DFT results

AgMgBO3 (P-1); GGA-PBEsol; electron band mass 0.50 m0
trigonal Zn2CdSeTe2 (P3m1); PBEsol+U (remark: doubtful: the gap is so narrow that the bands may be inverted); electron band mass 0.06 m0
tetragonal Zn2CdMgTe4 (I-4); GGA-PBEsol; electron band mass 0.10 m0
rhombohedral ordered Cd0.25Mg0.75O (R-3m); GGA-PBEsol; electron band mass 0.33 m0
trigonal Zr2CN4 (P-3m1); BEEF-vdW; electron band mass 0.77 m0
Zn4SSeTe2 (Cm); DFT-LDA; electron band mass 0.09 m0
orthorhombic Cu2SiSeTe2 (Cmc21); BEEF-vdW (remark: doubtful); electron band mass 0.45 m0
monoclinic PtK2SeS (C2/c); rev-vdW-DF2; electron band mass 0.54 m0
orthorhombic In2ScN3 (Imm2); TASK; electron band mass 0.30 m0
monoclinic SnSi2Ge2O9 (C2); HISS (remark: doubtful); electron band mass 1.54 m0
Cs6OPo2 (P-3m1); r²SCAN; electron band mass 0.29 m0
Fr2TlInI6 (Fm-3m); HLE16; electron band mass 0.36 m0
monoclinic PbAg2SiS2Se2 (C2); MGGAC; electron band mass 0.62 m0
tetragonal BeMgSe2 (I-42d); AK13; electron band mass 0.48 m0
orthorhombic AuCuAg2Cs4Te4 (Imm2); HSE; electron band mass 0.09 m0
tetragonal BiNaFr2H2F4 (I4/mmm); GGA-PBEsol; electron band mass 0.61 m0
monoclinic AuK5I3Br (Cm); r²SCAN; electron band mass 0.94 m0
FrNa2AsTe4 (I-42m); r²SCAN; electron band mass 0.61 m0
Ca2H2O2ClBr (P3m1); GGA-PBEsol; electron band mass 0.38 m0
rhombohedral ScK2RbBr6 (R3); HSE (remark: doubtful); electron band mass 4.91 m0
hexagonal Fr6S2IBr (P-6m2); r²SCAN+D4; electron band mass 0.32 m0
monoclinic Bi2In3Y3O14 (C2); AK13; electron band mass 0.45 m0
triclinic Zn5MgS2Se2Te2 (P1); GGA-PBEsol; electron band mass 0.12 m0
In2BP3 (Imm2); HSE; electron band mass 0.34 m0